First-principles data

DD-RSH-CAM predicts that interstitial P in α-silicon nitride (remark: further charges may be stable) has a zero-phonon line (ZPL) for electron capture at q = +1 of 4.14 eV, a reorganisation energy λ for electron capture by a centre of charge +1 of 2.04 eV, a mean phonon energy ħω for electron capture at q = +1 of 58 meV, a lower bound on the Huang–Rhys factor S for electron capture in charge state +1 of 35.3, a classical activation energy for non-radiative electron capture by a centre of charge +1 of 0.54 eV and a luminescence peak if a centre of charge +1 captures an electron radiatively of 2.10 eV.

r²SCAN predicts that the (110) surface of AgCu2AsS4 (space group I-42m) (ending in S over 2 Cu, from the bulk band edges) has a conduction band minimum below the vacuum level of 5.44 eV.

HSE predicts that delafossite LaCuO2(11-20) (space group R-3m) (outermost layer LaCuO2, subsurface LaCuO2, from the bulk band edges) has a VBM depth below vacuum of 4.73 eV.

HSE predicts that scheelite-type potassium perrhenate(101) (outermost layer K, subsurface O, from the bulk band edges) has a conduction band minimum below the vacuum level of 2.07 eV.

r2SCAN with HSE06 band edges gives an Er-for-Sc substitution in Sc11Nb3O24 (space group P1) (site 1a at 0.18 0.36 0.88, in the growth that favours it most) (remark: further charges may be stable) a formation energy in the 0 charge state with the Fermi level at the valence band maximum of 0.53 eV.

r²SCAN predicts that Zr5Sb3P(10-11) (space group P63/mcm) (outermost layer a half-occupied layer of Zr2P, subsurface ZrSb, ZrSb, ZrSb, Zr2P and Sb) has a half the trace of the surface stress tensor (tensile positive) of 1.6 N/m.

r²SCAN gives a small hole polaron in CaTe2O5 (space group P21/c) an EST of 0.78 eV, an Et − Ev of 1.91 eV, a strain energy of the distorted lattice of 1.13 eV and a hopping barrier of 0.78 eV.

r2SCAN+U predicts that Ba3Mn2PtO9(10-14) (space group R-3m) (outermost layer a half-occupied layer of Mn2O2, subsurface 2 O, from the bulk band edges) has a conduction band minimum below the vacuum level of 3.89 eV.

r²SCAN gives pentaniobium trisilicide(112) (space group I4/mcm) (outermost layer a half-occupied layer of Nb, subsurface Nb) a surface formation energy of 2.60 J m-2.

r²SCAN predicts that the (001) surface of Mo2C (space group Pbcn) (ending in Mo over C) has a work function φ of 3.64 eV. In the lab, Mo2C (phase not stated) shows a work function of 4.74 eV.

r²SCAN gives Y2Ir3Al(10-11) (space group R-3m) (outermost layer Ir, subsurface Y) a work function φ of 3.59 eV.

r2SCAN with HSE06 band edges gives a missing Hf atom in baddeleyite-type hafnium oxide (remark: further charges may be stable) a PL band width W(300 K) for electron capture by the -3 state of 0.72 eV.